First-principles data

diamond cubic Si (space group Fd-3m), Sc on Si's site, charge 0, spin 1/2, about Cs symmetry by DD-PBE0 on HSE06 geometries (remark: sensitive to the k-mesh) → summed spin population Σρ(Sc) 0.18 electrons, summed spin population Σρ(Si) 0.82 electrons